tetragonal MgCu2SnSe4 (P-42m, No. 111) / DFT (PBEsol) / density of states within about 0.2 eV of the Fermi level 0.135 states/eV per atom / shear modulus (Hill average) 20.27 GPa / Young's modulus (Hill average) 54.73 GPa / elastic constant C11 77.37 GPa / elastic constant C12 53.35 GPa / elastic constant C13 51.99 GPa